Simulation summary

VMg$_{2}$Tl$_{3}$F$_{9}$ (P$\bar{3}$m1) by r2SCAN+U -> 6s-projected electron count per Tl site in the occupied bands 1.9, DOS-weighted average of E − E$_{VBM}$ over occupied Tl 6s states -4.43 eV, 6p-projected electron count per Tl site in the occupied bands 0.5, DOS-weighted average of E − E$_{VBM}$ over occupied Tl 6p states -6.07 eV, 3d-projected electron count per V site in the occupied bands 3.4, DOS-weighted average of E − E$_{VBM}$ over occupied V 3d states -0.66 eV
PtCoNd$_{2}$O$_{6}$ (P2$_{1}$/c) by r2SCAN+U -> 2p-projected electron count per O site in the occupied bands 4.9, DOS-weighted average of E − E$_{VBM}$ over occupied O 2p states -3.22 eV